CdSnO₂ in Cmc2₁ / rVV10 / Voigt–Reuss–Hill shear modulus 23.12 GPa / VRH Young's modulus 62.25 GPa
KBiRu₂O₆ in P4/mmm / MACE-MPA-0 (machine-learned potential) / Voigt–Reuss–Hill shear modulus 56.91 GPa / VRH Young's modulus 152.7 GPa / second-order elastic constant C11 210.0 GPa / second-order elastic constant C12 102.8 GPa / second-order elastic constant C13 141.2 GPa / second-order elastic constant C33 300.9 GPa
Y2GeSnO7 in Cm / DFT (PBE) / Voigt–Reuss–Hill shear modulus 38.41 GPa / VRH Young's modulus 102.2 GPa / Poisson's ratio from the Hill-averaged bulk and shear moduli 0.331 / longitudinal wave speed cL in a polycrystal 5.665 km/s / aggregate shear-wave velocity VS 2.848 km/s
pyrochlore Lu₂Hf₂O₇ / DFT (PBEsol) / Voigt–Reuss–Hill shear modulus 97.70 GPa / VRH Young's modulus 248.7 GPa / second-order elastic constant C11 331.6 GPa / second-order elastic constant C12 107.7 GPa / second-order elastic constant C44 89.23 GPa / Poisson's ratio from the Hill-averaged bulk and shear moduli 0.273
diamond-cubic Ge in Fd3̄m, P = 8 GPa / Tersoff (force field) / Voigt–Reuss–Hill shear modulus 63.16 GPa / VRH Young's modulus 158.8 GPa / second-order elastic constant C11 175.0 GPa / second-order elastic constant C12 75.85 GPa / second-order elastic constant C44 74.26 GPa [experiment: Ge (Fd-3m) at ambient pressure: shear modulus 55 GPa (polycrystal, 298 K), Young's modulus 130 GPa; Ge (diamond, Fd-3m) at ambient pressure: C11 124 GPa (298 K, ultrasound), C12 48.3 GPa (300 K), C44 68.3 GPa (298 K, ultrasound)]
Ge2SeTe in P4/mmm / MACE-MPA-0 (machine-learned potential) / Voigt–Reuss–Hill shear modulus 32.12 GPa / VRH Young's modulus 80.86 GPa / second-order elastic constant C11 98.26 GPa / second-order elastic constant C12 60.71 GPa / second-order elastic constant C13 9.41 GPa / second-order elastic constant C33 147.3 GPa
TiSSe in C2/m, on the lattice of HfSSe / PBE+D3(BJ) / Voigt–Reuss–Hill shear modulus 16.26 GPa / VRH Young's modulus 33.87 GPa
Ta3W5 in Pmmm / MACE-MPA-0 (machine-learned potential) / Voigt–Reuss–Hill shear modulus 114.6 GPa / VRH Young's modulus 307.4 GPa / Poisson's ratio from the Hill-averaged bulk and shear moduli 0.341 / longitudinal wave speed cL in a polycrystal 5.118 km/s / aggregate shear-wave velocity VS 2.515 km/s / Debye temperature from elastic constants 328.7 K